Crystal  Symmetry  Functional  Eg (r2SCAN, no SOC) [eV]
ordered CdSe0.25S0.75  R3m  r2SCAN meta-GGA  1.21
Cu2ZrTeS2  C2/m  r2SCAN meta-GGA  0.29
BNH3F3  Pbca  r2SCAN meta-GGA  8.73
(NH4)2ZnF4  P21/c  r2SCAN meta-GGA  4.98
C3H5CuN4S  P21/c  r2SCAN meta-GGA  2.59
spinel MgIn2S4  -  r2SCAN meta-GGA  2.21
RbKAuI  R3m  r2SCAN meta-GGA  3.16
K3Sr3AlP4  P63mc  r2SCAN meta-GGA  1.46